Computed values

| Compound | Case | Theory | Remark | ⁷¹Ga quadrupolar coupling constant C_Q [MHz] |
|---|---|---|---|---|
| low-density a-InGaZnO₄ (ρ = 4.75 g/cm³) | Ga atom (bonded to 4 O; 3.59 Å from the defect) at an O vacancy holding two H (charge 0; as two H on metals; the missing O was bonded to 2 In, 1 Ga and 1 Zn; nearest metals In at 2.0 Å, Ga at 2.3 Å, In at 2.5 Å, Zn at 2.5 Å and Zn at 3.4 Å) | HSE06 on r2SCAN geometries | such values missed their lab check; a learned potential made the glass | 23.8 |